r²SCAN+U predicts that the (02-3) facet of Nd8Cr7RhO24 (neodymium chromium rhodium oxide) [P-1, no. 2] has a surface energy σ of 1.61 J/m2.